[DFT-PBE] Mo₂Ru₃Co in Cm, +1.6% uniaxial strain along [010]: cell volume per atom = 14 Å³ per atom